Calculated properties

| Formula | Symmetry | Functional | Calculated VBM–CBM gap [eV] |
|---|---|---|---|
| Ba3Sr3Ag2Zn | Amm2 | r2SCAN | 0.00 |